Calculated properties

Crystal; Space group; System; Functional; Remark; Calculated band gap [eV]
Al1 Bi2 Fe1 O6; R3; -1.5% [0001] uniaxial strain; HSEsol; not the ground state; 3.11